Calculated properties

| compound | symmetry | theory | remark | result |
|---|---|---|---|---|
| Ge7Si25 | P1 | r2SCAN with spin–orbit coupling | The undoped crystal's own electrons and holes change the coefficient by 10 μV/K or more up to 10¹⁹ per cm³ at 900 K, and the second set's often at heavier doping and lower temperature too. Those values hang on the gap, and on giving electrons and holes the same relaxation time. r2SCAN usually makes a gap too narrow. HSE06 gives these bands a gap of 1.04 eV | undoped Seebeck coefficient α at 600 K (scattering rate ∝ DOS) 69 μV K⁻¹; undoped Seebeck coefficient α at 900 K (scattering rate ∝ DOS) 71 μV K⁻¹ |
| BaAg2GeSeS3 | Cm | HSE06 with spin–orbit coupling | - | undoped Seebeck coefficient α at 900 K (scattering rate ∝ DOS) -692 μV K⁻¹ |
| ErAgSi | P-62m | r2SCAN with spin–orbit coupling | The undoped crystal's own electrons and holes change the coefficient by 10 μV/K or more up to 10²¹ per cm³ at 300 K, up to 10²¹ at 600 K and up to 10²¹ at 900 K, and the second set's often at heavier doping and lower temperature too. Those values, of which some even have their sign reversed, hang on the overlap, and on giving electrons and holes the same relaxation time. r2SCAN can close a real gap. In the DFT code and without spin-orbit coupling, HSE06 gives these bands no gap | undoped Seebeck coefficient α at 300 K (scattering rate ∝ DOS) -25 μV K⁻¹; undoped Seebeck coefficient α at 600 K (scattering rate ∝ DOS) -34 μV K⁻¹; undoped Seebeck coefficient α at 900 K (scattering rate ∝ DOS) -33 μV K⁻¹ |
| cubic CsSnCl3 | Pm-3m | r2SCAN with spin–orbit coupling | The undoped crystal's own electrons and holes change the coefficient by 10 μV/K or more up to 10¹⁸ per cm³ at 900 K, and the second set's often at heavier doping and lower temperature too. Those values hang on the gap, and on giving electrons and holes the same relaxation time. r2SCAN usually makes a gap too narrow. HSE06 gives these bands a gap of 0.81 eV | undoped Seebeck coefficient α at 300 K (scattering rate ∝ DOS) 608 μV K⁻¹; undoped Seebeck coefficient α at 600 K (scattering rate ∝ DOS) 380 μV K⁻¹; undoped Seebeck coefficient α at 900 K (scattering rate ∝ DOS) 282 μV K⁻¹ |
| DyCuOSe | P4/nmm | r2SCAN with spin–orbit coupling | - | undoped Seebeck coefficient α at 900 K (scattering rate ∝ DOS) -914 μV K⁻¹ |
| Bi2MgTe4 | R-3m | r2SCAN with spin–orbit coupling | The undoped crystal's own electrons and holes change the coefficient by 10 μV/K or more up to 10¹⁹ per cm³ at 600 K and up to 10²⁰ at 900 K, and the second set's often at heavier doping and lower temperature too. Those values, of which some even have their sign reversed, hang on the gap, and on giving electrons and holes the same relaxation time. r2SCAN usually makes a gap too narrow. HSE06 gives these bands a gap of 0.32 eV | undoped Seebeck coefficient α at 300 K (scattering rate ∝ DOS) -257 μV K⁻¹; undoped Seebeck coefficient α at 600 K (scattering rate ∝ DOS) -151 μV K⁻¹; undoped Seebeck coefficient α at 900 K (scattering rate ∝ DOS) -113 μV K⁻¹ |
| Tl2O | R-3m | HSE06 with spin–orbit coupling | - | undoped Seebeck coefficient α at 600 K (scattering rate ∝ DOS) -629 μV K⁻¹; undoped Seebeck coefficient α at 900 K (scattering rate ∝ DOS) -440 μV K⁻¹ |
| TbIrSi3 | I4mm | r2SCAN with spin–orbit coupling | The undoped crystal's own electrons and holes change the coefficient by 10 μV/K or more up to 10²¹ per cm³ at 300 K, up to 10²¹ at 600 K and up to 10²¹ at 900 K, and the second set's often at heavier doping and lower temperature too. Those values hang on the overlap, and on giving electrons and holes the same relaxation time. In the DFT code and without spin-orbit coupling, HSE06 gives these bands no gap | undoped Seebeck coefficient α at 300 K (scattering rate ∝ DOS) 6 μV K⁻¹; undoped Seebeck coefficient α at 600 K (scattering rate ∝ DOS) 11 μV K⁻¹; undoped Seebeck coefficient α at 900 K (scattering rate ∝ DOS) 15 μV K⁻¹ |